First-principles data

We ran rMS-RPBEl on Ti6PdSb2 [P-62m, No. 189] and found that its D(E) averaged from about 0.2 eV below to about 0.2 eV above EF is 0.788 states/eV per atom.

When Zr3NbPd2 [P4/mmm] is calculated with hybrid DFT (HSE06), the atomic volume is 19 A^3/atom.

When BaZnPt2O6 [Amm2, No. 38] is calculated with DFT (PBEsol), the formation enthalpy is -1.1 eV/atom.

We ran hybrid DFT (HSE06) on NbP2 (niobium diphosphide) [C2/m, No. 12] (+3.6% uniaxial strain parallel to [010]) and found that its atomic volume is 16 A^3/atom.

We ran hybrid DFT (HSE06) on NbPt3 [P4/mmm, No. 123] and found that its second-order elastic constant C13 is 187.1 GPa, its second-order elastic constant C33 is 396.1 GPa, its second-order elastic constant C44 is 104.7 GPa, its νH is 0.335, its longitudinal sound speed in the polycrystalline material is 4.580 km s⁻¹ and its S-wave velocity of the polycrystalline material is 2.282 km s⁻¹.

When TiTaAl4 [Amm2, No. 38] is calculated with HSE12, the atomic volume is 16 A^3/atom.

We ran r²SCAN+D3(BJ)-ATM on Cd4SSeTe2 [I-42m, No. 121] and found that its hole effective mass (harmonic mean over directions) is 0.236 m0.

When Rh2Cu3 [I4/mmm, No. 139] is calculated with WC (remark: doubtful), the net magnetic moment μ is 0.2 μ_B/atom.

We ran TM on Mn2OsSn [F-43m, No. 216] and found that its D(E) averaged from about 0.2 eV below to about 0.2 eV above EF is 1.023 states/eV per atom, its Fermi velocity averaged over the Fermi surface is 2.068 10⁵ m/s, its electron spin polarization in an energy window around EF is -31.57 % and its largest local magnetic moment (spin contribution) is 3.493 μB.

We ran mBEEF on Fr5HBr4 [I4/m, No. 87] and found that its atomic volume is 51 A^3/atom.

When CaScTaCu2 [I-4m2, No. 119] is calculated with WC (remark: doubtful: it relaxed to a cell whose proportions differ from the given one's by over 8%), the D(E) averaged from about 0.2 eV below to about 0.2 eV above EF is 1.397 states/eV per atom.

We ran WC on ScNi4Ga [F-43m, No. 216] and found that its formation enthalpy is -0.5 eV/atom.

When SrMgAu2In2 [P-3m1, No. 164] is calculated with DFT (r2SCAN) (remark: without LO-TO splitting), the highest phonon wavenumber at q = 0 (without LO–TO splitting) is 189 1/cm.

When Cd6SeS3Te2 [C2, No. 5] is calculated with DFT (PBEsol), the atomic volume is 28 A^3/atom.

When HfRuTiSi2 [I-4m2] is calculated with DFT (PBEsol), the formation enthalpy is -0.7 eV/atom.

When Ti2PdTe3Se3 [R3, No. 146] is calculated with evGW@r²SCAN, the computed electronic band gap is 0.5 eV.

When SrCaNBr [R3m, No. 160] is calculated with DFT (PBEsol), the arithmetic mean of the Voigt and Reuss shear moduli is 33.40 GPa, the isotropic Young's modulus in the Voigt–Reuss–Hill (VRH) scheme is 83.33 GPa, the second-order elastic constant C11 is 107.0 GPa, the second-order elastic constant C12 is 34.64 GPa and the second-order elastic constant C13 is 28.28 GPa.

When MoTa3 [Immm, No. 71] (under 8 GPa) is calculated with PET-OMAD-S (machine-learned potential), the atomic volume is 16 A^3/atom.

We ran DFT (r2SCAN) on Au2WS4 [I-42m, No. 121] (in the Ag2WS4 lattice) and found that its computed minimum vertical band gap is 1.420 eV.

We ran rSCAN on Y4InZn [P4/mmm] (on the lattice of Y4AuZn) and found that its D(E) averaged from about 0.2 eV below to about 0.2 eV above EF is 1.093 states/eV per atom.

We ran DFT (PBEsol) on BaIrGe3 [Fmm2] and found that its atomic volume is 21 A^3/atom.

When CsCl-type cobalt aluminide is calculated with AM05, the D(E) averaged from about 0.2 eV below to about 0.2 eV above EF is 0.490 states/eV per atom and the Fermi velocity averaged over the Fermi surface is 3.124 10⁵ m/s.

When SrPbS2O8 [P-3m1, No. 164] (in the SrCaS2O8 lattice) is calculated with RS-DDH, the computed minimum vertical band gap is 7.409 eV.

When TiMoSSe3 [P3m1, No. 156] ((0001) biaxial strain, ε∥ = +1.6%, ε⊥ = 0) is calculated with rVV10 (remark: without LO-TO splitting), the highest phonon wavenumber at q = 0 (without LO–TO splitting) is 344 1/cm.